rhombohedral Bi (space group R-3m) by DFT (r2SCAN) (remark: doubtful) → density of states within about 0.4 eV of the Fermi energy 0.119 states/eV per atom
ScPbPBr2 (space group P-6m2) by rVV10 → V/N 36 Å³ per atom
Ni3Cu3Sn2 (space group R-3m), at a pressure of 4 GPa by DFT-PBE → calculated band-gap energy 0.0 eV
HfTiN (space group Cmmm), -1% biaxial strain in the (010) plane by DFT-PBE → calculated band-gap energy 0.0 eV
LaHfNO2 (space group Pmma), at a pressure of 9 GPa by DFT (r2SCAN) → lattice parameter along the a axis 5.836 Å, lattice parameter b 3.917 Å, length of lattice vector c 5.862 Å, density ρ 9.007 g/cc, mean distance to the closest neighbouring atom 2.123 Å, distance from oxygen to the closest atom in its first coordination shell 2.005 Å
MgZn4O5 (space group C2/m), uniaxially strained by +0.75% along [001] by DFT-PBEsol (remark: doubtful) → directional harmonic mean hole mass ⟨1/m_h*⟩⁻¹ 0.875 m0
VTa5C6 (space group P-3m1), in the ZrTa5C6 lattice by DFT-PBE → density of states within about 0.4 eV of the Fermi energy 0.386 states/eV per atom
PtGe4 (space group P4/nbm) by DFT-PBEsol (remark: doubtful) → density of states within about 0.2 eV of the Fermi energy 0.395 states/eV per atom
BaFI (space group P4/nmm), in the BaFBr lattice by PW91 → directional harmonic mean hole mass ⟨1/m_h*⟩⁻¹ 0.801 m0
T-La2CuO4 (space group I4/mmm) by DFT (LDA) → density ρ 7.046 g/cc, mean distance to the closest neighbouring atom 2.176 Å, lattice parameter along the a axis 3.924 Å, length of lattice vector c 12.41 Å, mean distance between the lanthanum site and the 4 closest atoms 2.337 Å; vs measured: a = 3.81, c = 13.18 Å (tetragonal); La2CuO4 (Cmce): density 7.03 g/cm³ (single crystal, annealed in N2)
fluorite-type CoSi2 (space group Fm-3m), +1.6% biaxial strain in the (001) plane, other dimensions held by GFN1-xTB (tight binding) → E_strained − E_unstrained 7.736 meV per atom, mean in-plane stress σ_∥ (positive = tensile) 5.321 GPa
Hf2SeSF4 (space group P4/mmm) by HSE06@PBE → calculated smallest direct gap 2.298 eV